{"compound": "tetragonal Si2CGe", "space_group": "P-4m2", "system": "neutral V_Ge defect, 32-atom cell", "method": "DFT (PBEsol)", "density of states within about 0.4 eV of the Fermi level [states/eV per atom]": 0.162}
{"compound": "orthorhombic BaTaNb2O6", "space_group": "Amm2", "system": "neutral V_Nb defect, 30-atom cell", "method": "DFT-LDA", "density of states within about 0.4 eV of the Fermi level [states/eV per atom]": 0.216}
{"compound": "hexagonal Mg5In", "space_group": "P-62m", "system": "neutral V_Mg defect (next to 3 In and 9 Mg), 36-atom cell", "method": "DFT (PBEsol)", "density of states within about 0.4 eV of the Fermi level [states/eV per atom]": 0.366}
{"compound": "orthorhombic SrZn4Cu", "space_group": "Cmmm", "method": "DFT (PBE)", "density of states within about 0.4 eV of the Fermi level [states/eV per atom]": 0.433}
{"compound": "trigonal GaAlNAs", "space_group": "P3m1", "method": "DFT-LDA", "density of states within about 0.4 eV of the Fermi level [states/eV per atom]": 0.103}
{"compound": "rhombohedral SnGe2C", "space_group": "R3m", "system": "Ga_Ge defect (next to 3 Ge and 1 Sn), 1 in 14", "method": "DFT (PBE)", "density of states within about 0.4 eV of the Fermi level [states/eV per atom]": 0.108}
{"compound": "hexagonal ordered Ta0.25Nb0.75N", "space_group": "P-6m2", "method": "r2SCAN meta-GGA", "density of states within about 0.4 eV of the Fermi level [states/eV per atom]": 0.090}
{"compound": "orthorhombic Ta5Si3", "space_group": "Fmmm", "system": "Ge_Si defect (9-fold site), 1 in 12", "method": "DFT (PBEsol)", "density of states within about 0.4 eV of the Fermi level [states/eV per atom]": 0.349}